| formula | space group | theory | remark | energy of formation [eV per atom] |
|---|---|---|---|---|
| MoV3O8 | C2/m | DFT-LDA | doubtful | -2.79 |
| Fe7Sn4 | P-6m2 | PET-OMat-S (machine-learned potential) | - | 0.15 |
| BaCaPd4P4 | I4/mmm | DFT-LDA | doubtful: it includes the strain energy of another functional's geometry | -0.81 |
| InB2As2P | P3m1 | GGA-PBE | doubtful: it includes the strain energy of another functional's geometry | 0.02 |
| Y3Sc2GaN6 | Cm | DFT-LDA | doubtful: it includes the strain energy of another functional's geometry | -1.85 |
| Ca2ZrSnO6 | Fm-3m | MACE-MPA-0 (machine-learned potential) | - | -2.75 |
| Sn2PtTe6 | P-3m1 | GGA-PBE | doubtful: it includes the strain energy of another functional's geometry | -0.16 |
| ZrPtGe2Si2 | C2 | GGA-PBEsol | - | -0.29 |